Computed values

Task: estimate the r2SCAN+rVV10 result for AgPd2Te6 (space group C2/m, no. 12).
Answer: unscreened Drude ħω_p 3.42 eV, smallest principal Drude plasma energy ħω_p 1.90 eV, lowest plasmon frequency 16.22 eV, negative of the ratio of the real to the imaginary part of the permittivity at 633 nm 0.28, absorptance averaged over the solar spectrum in the opaque limit 41 % and luminous transmittance T_lum for a 10 nm thin film 28 %